Simulation summary

| crystal | symmetry | functional | result |
|---|---|---|---|
| triclinic C24H18N6 | P-1, triclinic | HSE06 | computed energy gap 0.49 eV |
| rhombohedral barium iridium oxide Ba3Ir2O9 | R-3c, rhombohedral | r2SCAN + spin-orbit coupling | magnetocrystalline anisotropy coefficient 15.4 MJ/m³; E_MAE 9.8 meV per magnetic atom |
| triclinic GeB2O5 | P1, triclinic | r2SCAN+rVV10 | C44 12.5 GPa; C55 8.9 GPa; C66 46.7 GPa; C14 2.1 GPa; C15 1.7 GPa; C16 17.5 GPa |
| CuMnF6 | R-3 | r2SCAN+U | E_form -2.27 eV atom⁻¹ |